Computed values

| compound | space group | theory | Voigt–Reuss–Hill shear modulus [GPa] | E$_{Hill}$ [GPa] | c$_{11}$ [GPa] | c$_{12}$ [GPa] | c$_{13}$ [GPa] | c$_{33}$ [GPa] |
|---|---|---|---|---|---|---|---|---|
| Ga$_{4}$B$_{2}$As$_{5}$Sb | P3m1, No. 156 | PBEsol | 47.20 | 117.5 | 140.0 | 43.20 | 36.98 | 180.6 |